According to rev-vdW-DF2, orthorhombic Ta₃I₇ (space group #64) (remark: not checked against measurements) has an enthalpy of formation at 298 K from solid Ta and I2 gas at 1 bar (harmonic approximation) of -0.724 eV per atom.
According to transition-state theory on optB88-vdW//r²SCAN+rVV10, bis(tert-butylimido)bis(dimethylamido)molybdenum adsorbed on amorphous TiO₂ with 4.1 OH/nm² (1.46 nm² cell) (remark: not checked against measurements; one patch of a glass that a learned potential made) has an activation energy of non-dissociative desorption at 250 °C (Arrhenius) of 1.64 eV, a base-10 logarithm of the rate constant for desorption of the intact molecule in s⁻¹ at 150 °C of 4.9, a base-10 logarithm of the rate constant for desorption of the intact molecule in s⁻¹ at 250 °C of 8.7, a base-10 logarithm of the rate constant for desorption of the intact molecule in s⁻¹ at 350 °C of 11.2 and a base-10 logarithm of the rate constant for desorption of the intact molecule in s⁻¹ at 450 °C of 13.0.
At the LAK on r²SCAN geometries level, an O atom (bonded to 1 In, 1 Ga and 1 Zn; 3.62 Å from the defect) at interstitial H (charge -1; as a hydroxyl; nearest metals Ga at 2.4 Å, Zn at 2.7 Å, Ga at 2.9 Å, In at 3.1 Å and In at 3.2 Å) in amorphous In-Ga-Zn oxide (In:Ga:Zn = 1:3:2) (remark: such values missed their lab check; a learned potential made the glass; metals trap two of the electrons, and in HSE06 such forms are almost never as stable as charge +1; includes a lasting rearrangement of the glass) shows a NQCC C_Q for ¹⁷O of 4.84 MHz.
At the PBE0-D3(BJ)/SMD//B3LYP-D4 level, aq. H₂O₂ oxidation of Ge(GeH₃)₂(OH)-SiH₃ (Ge-Si bond, SiGe cluster model) (3 further explicit waters, etchant at 1 mol/L, multistep oxidation) (remark: this method missed its lab check) shows a Gibbs energy change ΔG for forming the prereaction complex from the separated reactants at 25 °C of 16.7 kJ/mol, a Gibbs activation energy ΔG‡ of TS1 measured from the separate reactants (2 H transfers with formation of the Si-O bond, 25 °C) of 73.8 kJ/mol, a ΔG (separated reactants → intermediate, bond uncleaved, T = 25 °C) of 56.2 kJ/mol, a Gibbs energy of the second transition state relative to the separated reactants (Ge-O forms, Ge-Si breaks, O-O breaks and 2 H transfers, 25 °C) of 86.2 kJ/mol and a Gibbs free energy of the product complex relative to the separated reactants at 25 °C of -410.9 kJ/mol.
According to ωB97M-V//ωB97X-D3(BJ), the dissociation of gaseous CF₂I⁺ into CFI and F⁺ (remark: not checked against measurements) has a 0 K dissociation energy of 13.56 eV.
At the HSE06 on r²SCAN geometries level, an O atom (bonded to 3 In at 2.05 to 2.07 Å) in amorphous indium gallium zinc oxide with an atomic ratio of In:Ga:Zn = 10:1:1 (defect-free, quenched sample 3) (remark: such values missed their lab check; a learned potential made the glass) shows a NQCC C_Q for ¹⁷O of 5.99 MHz.
At the r²SCAN with HSE06 band edges level, an iridium atom occupying a zirconium lattice site (Ir_Zr) in orthorhombic zirconia (space group #29) (in the growth that favours it most, with chemical potentials relative to the elements of -0.66 eV for Ir and -8.99 eV for Zr) (remark: not checked against measurements) shows a defect formation energy of the -3 charge state for EF at the valence band edge of 12.22 eV and a midgap formation energy of 1.77 eV.
According to LAK on r²SCAN geometries, an O atom (bonded to 3 In and 1 Zn; 3.64 Å from the defect) at interstitial H (charge +1; as a hydroxyl; nearest metals Zn at 2.5 Å, In at 2.6 Å, In at 2.7 Å, In at 3.1 Å and Ga at 3.2 Å) in amorphous indium gallium zinc oxide with an atomic ratio of In:Ga:Zn = 5:1:6 (remark: such values missed their lab check; a learned potential made the glass; the sign means little, as η is near 1) has a NQCC C_Q for ¹⁷O of -2.24 MHz.
At the r²SCAN-D4//ωB97X-D3(BJ) level, the gas-phase dissociative electron attachment e⁻ + Zr(OtBu)2 → Zr(OtBu)⁻ + OtBu (remark: not checked against measurements) shows a thermodynamic threshold (T = 0 K) of 4.49 eV.
According to r²SCAN on r²SCAN+rVV10 geometries, one H2 molecule in Ga₂O₃ glass (at one cell's lowest site, centred 2.66 Å from the nearest atom of the undisturbed glass, closest contact H to O 2.35 Å) (remark: not checked against measurements; a learned potential made the glass; for the intact gas, which may also react with the glass) has an energy of solution from the gas phase (negative if energetically favourable) of 0.00 eV.
At the PBEsol + Landauer transport level, Mn at the Σ9 symmetric tilt GB in fcc Ir with boundary plane (221) and tilt axis [11̄0] (substituting for Ir, 4.51 solute atoms per nm²) (remark: the same calculation in r2SCAN missed its lab check on pure metals' clean boundaries; what a magnetic solute adds depends strongly on the functional; may not be converged) shows an additional specific resistance due to the solute of 0.135 fΩ m², an area-specific resistance of 0.745 fΩ m², a mean probability of electron backscattering at the interface of 59.5 % and a Landauer conductance per unit area of 0.7989 ×10¹⁵ S/m².
At the RPBE level, the Al-containing symmetric tilt CSL boundary Σ13 (431)[1̄11] in fcc-Cu (1.02 solute atoms per nm²) (remark: the same calculation in r2SCAN missed its lab check) shows a most negative segregation energy among the sites, from the most stable site in bulk Cu (negative = attractive) of -0.11 eV.
At the HISS + transition-state theory with a kT/h prefactor level, a Si dangling bond (backed by two O and one Si) near the interface of SiO2 on Si(001) (model 2) (0.9 Å into the amorphous SiO2 from interface 1, total charge 0, reaction: Si• + H2 → Si-H + H) (remark: one path at one site in one model; an end point may not be fully relaxed; the same calculation in HSE06 missed its lab check) shows a log10(kf/s⁻¹) with zero-point energy correction at 125 °C of 3.6 and a log10(kf/s⁻¹) with zero-point energy correction at 400 °C of 7.6.
At the r²SCAN+rVV10 level, a (Sc_Al)₂ complex at the 180° domain wall lying in the (112̄0) plane of wurtzite AlN (the armchair inversion boundary, charge 0, defect at (0.333, 0.667, 0) and (-0.667, -0.333, 0) of the non-polar parent's cell, one defect per 107 Å² of wall) (remark: not checked against measurements) shows a defect-to-DW binding energy (positive means attraction) of 0.030 eV and an absolute domain-to-domain energy difference of the defect of 0.000 eV.
According to DFT-r2SCAN, the complex formed by a fluorine atom occupying an oxygen lattice site and a hydrogen interstitial defect (F_O–Hᵢ) in magnesium oxide (in its lowest form at each charge) (remark: not checked against measurements) has a relaxation volume in charge state 0 of 11.1 Å³, a strain derivative of the formation energy in charge state 0 under tensile biaxial strain in the (001) plane of -160 meV/%, a strain sensitivity of the defect formation energy under [110] uniaxial tensile stress, signed minimum over orientations (q = 0) of -112 meV/% and a dE_f/dε for uniaxial stress ∥ [110] (ε > 0 in tension, q = 0, max. over orientations) of -40 meV/%.
According to B2GP-PLYP-D3(BJ)//ωB97X-D3(BJ), the gas-phase dissociative ionization e⁻ + Ti(SiMe3)Cl3 → Ti(SiMe3)Cl2⁺ (rearranged) + Cl + 2 e⁻ (remark: not checked against measurements; a ground state's spin is unsure) has a thermodynamic threshold (T = 0 K) of 11.35 eV.
According to DFT-HSE06, a manganese interstitial defect (Mnᵢ) in silicon (charge +1, spin 2, about C3v symmetry, nucleus: Si with 4 Si at 2.35 to 2.36 Å, 4.75 Å from the atom with the most spin) has a Voronoi atomic spin population ρ of 0.006 electrons, an integrated s spin density inside the atomic PAW sphere of -0.001 electrons, an atomic p spin population ρp (PAW sphere) of 0.001 electrons and a d-orbital spin population in the atom's PAW sphere of 0.001 electrons.
According to r²SCAN with HSE06 band edges, a tantalum atom occupying a silicon lattice site (Ta_Si) in beta-silicon nitride (space group #176) (remark: this method missed its lab check on levels) has an E_ZPL (hole capture, initial charge 0) of 3.19 eV, a reorganization energy for hole capture by the q = 0 defect of 0.81 eV, a mean phonon energy ħω for hole capture at q = 0 of 100 meV, a lower limit of the Huang-Rhys parameter for hole capture at q = 0 of 8.0, a classical NMP hole-capture barrier (initial charge state 0) of 1.76 eV and a full width at half maximum of the emission band at room temperature for hole capture at charge 0 of 0.68 eV.
At the DFT-HSE06 level, a carbon interstitial defect (Cᵢ) in α-quartz silica (space group #154) (in its lowest form at each charge) (remark: the supercell may bias an open shell's anisotropy; not checked against measurements) shows a ΔEf (q = -1, EF = E_VBM) at a hydrostatic volume change ΔV/V0 = -1.5% of 18 meV, a ΔEf (q = -1, EF = E_VBM) at a hydrostatic volume change ΔV/V0 = +1.5% of -13 meV, a formation enthalpy change of the defect in charge state -1 with -2% equibiaxial strain in the (001) plane, Fermi energy at the valence-band edge of 96 meV, a formation enthalpy change of the defect in charge state -1 with +2% equibiaxial strain in the (001) plane, Fermi energy at the valence-band edge of -70 meV, a strain-induced shift in formation energy for the lowest-energy defect orientation, uniaxial stress along [100], -1% strain, q = -1, EF = E_VBM of -10 meV and a strain-induced shift in formation energy for the lowest-energy defect orientation, uniaxial stress along [100], +1% strain, q = -1, EF = E_VBM of -63 meV.
At the transition-state theory on optB88-vdW//r²SCAN+rVV10 (no better than guessing on published processes) level, the initial uptake of MoO2Cl2 after the inhibitor hexafluoroacetylacetone (enol) (100 Pa; a full layer wherever it stays) on bare Mo(110) against amorphous Si₃N₄ having 4.3 NH₂ and 4.3 NH sites per nm² (precursor at 10 Pa) (remark: r2SCAN+rVV10 missed its lab check on sticking probabilities; first steps on ideal surfaces, not a film's selectivity; one patch of a glass that a learned potential made; the slab has a lower form; this approach missed its lab check on selectivity; uptake on Mo(110) is rough; uptake on Si3N4 may be too high) shows a log10 of the uptake rate ratio of Mo(110) to Si₃N₄ at 250 °C of -2.5, a log10 of the uptake rate ratio of Mo(110) to Si₃N₄ at 400 °C of -1.8 and a log10 of the uptake rate ratio of Mo(110) to Si₃N₄ at 550 °C of -1.3.
According to ωB97M-V//ωB97X-D3(BJ), gaseous Sn(SiMe3)Cl3 (name: trichloro(trimethylsilyl)tin) (remark: not checked against measurements) has a vertical ionization potential of 9.81 eV, an adiabatic ionization energy of 9.05 eV, an EA_ad of 1.56 eV and a VDE of the anion of 3.19 eV.
At the ωB97M-V//ωB97X-D3(BJ) level, the gas-phase dissociation Ti(vinyl)Cl3⁻ → TiCl3 + C2H3⁻ (remark: not checked against measurements; unsure, as CCSD(T) disagrees) shows a 0 K dissociation energy of 4.30 eV.
At the PBEsol + transition-state theory with r²SCAN vibrations level, Ni–Al vacancy pair in orthorhombic Ni₅Al₃ (space group #65) (with the a axis shorter than b) (remark: the same calculation in r2SCAN missed its lab check on diffusion in compounds; a lower path may exist) shows a log₁₀ of the defect's own diffusivity parallel to a (cm²/s, not multiplied by defect concentration) at 300 °C of -16.2.
According to DFT-r2SCAN, an In dangling bond (backed by two P and one O) near the interface of Al2O3 on In-terminated InP(001) (0.4 Å into the InP from interface 1, the upper cation-terminated (001) face of InP against Al2O3) (remark: one site in one model; includes a wider rearrangement of the stack; the same calculation in HSE06 failed its lab check on Si and SiC) has an Et − Ev (+1/0), InP of 0.99 eV.